Computed values

When a single Cu adatom on bare α-MoO3(010) (unreacted with the surface) is calculated with HSE06+D3(BJ)//r2SCAN+rVV10 (remark: the same calculation in r2SCAN+rVV10 missed its lab check; the program warned about an electronic state), the binding energy against the free atom (positive if bound) is 2.29 eV.
We ran DFT-r2SCAN on an In atom (bonded to 6 O at 2.14 to 2.55 Å) in amorphous In-Ga oxide (In:Ga = 2:1) (defect-free, quenched sample 1) (remark: such values missed their lab check, which had only other elements; a learned potential made the glass) and found that its quadrupole coupling C_Q of ¹¹⁵In is -154 MHz and its field-gradient asymmetry η is 0.79.
We ran r2SCAN+rVV10 on the reaction Ge2H6 → GeH2(GeH3)* + H* on bare (100)-oriented Si surface reconstructed into a p(2×2) pattern of tilted dimers (A = 1.18 nm² per cell) and found that its Ge-Si distance at the transition state (a bond that the reaction forms) is 3.18 Å, its H-Si distance at the transition state (a bond that the reaction forms) is 1.87 Å, its Ge-H distance at the transition state (a bond that the reaction breaks) is 1.65 Å and its lower bound on the transition state's imaginary frequency is 74 cm-1.
We ran ωB97M-V//r2SCAN+rVV10 on the etch step *GaCl + *N + HF(g) + H2O(g) → *GaCl-F + *N-H + H2O(g) (HF splitting its H-F bond over GaCl and N, with H2O as the proton's relay) on GaN(0001), with three Cl for every four top Ga atoms (one N at the site coordinated before the step to Ga at 1.93, 1.94, 1.95 and 1.98 Å, 1.05 nm² simulation cell) (remark: not checked against measurements; a higher saddle may lie on the way; other bonds change too; the polar slab has an unscreened field; the saddle covers only a later part of the step) and found that its activation barrier (from the adsorbed state) is 1.97 eV, its transition-state energy (relative to the separated reactants) is 0.69 eV and its overall barrier (largest rise from any state to a later one, desorption included) is 1.97 eV.